When an In atom (bonded to 4 O and 1 H; to 5 O without the defect; 1.94 Å from the defect) at interstitial H (charge -1; as H on metal; nearest metals Ga at 1.8 Å, In at 1.9 Å, Ga at 2.6 Å, In at 2.8 Å and Zn at 3.5 Å) in melt-quenched amorphous InGaZnO$_4$ (quench rate 3 K/ps) is calculated with r²SCAN (remark: such values missed their lab check, which had only other elements; a learned potential made the glass; usually not the lowest form at this charge; includes a lasting rearrangement of the glass), the C_Q (e²qQ/h) of ¹¹⁵In is 218 MHz and the η (EFG) is 0.76.
When the band of the umbrella of CH3 bonded to Si (3 modes per cell) at the reacting site before the step O-SiMe3* + [AlMe2(OiPr)]2 → O-Al2Me3(OiPr)2* + SiMe4 (earlier: SiMe3(NMe2) binds at O-H and loses NMe2 as HNMe2) on (101)-oriented alpha-cristobalite SiO$_2$ with 4.9 Q3 Si-OH surface sites per nm² (1.6 nm² cell) is calculated with rev-vdW-DF2 (remark: such values missed their lab check in r2SCAN+rVV10), the intensity-weighted centroid of the harmonic frequencies is 1243 cm⁻¹.
We ran r2SCAN+rVV10//rev-vdW-DF2 on the reaction MoO2Br2* → MoO2Br* + Br* on Mo(321) precovered with 7.2 CO per nm² (1.11 nm² cell) (remark: the same calculation in rev-vdW-DF2 missed its lab check on clean surfaces' barriers; the layer rearranges into a higher form than its reference, and a lower one may exist; it may split as it lands; the saddle has no imaginary mode on a rigid slab) and found that its forward activation barrier from the adsorbed reactant is 0.54 eV.
We ran PBEsol on r2SCAN geometries on an extra Au atom in organosilicate glass (SiCOH) with one methyl group to each Si (charge -1, Fermi level at mid-gap, mean over cells' lowest sites) (remark: not checked against measurements; the glass is a bond-switching model) and found that its solution energy referenced to bulk Au is 3.03 eV and its dissolution energy with respect to a free Au atom is -0.70 eV.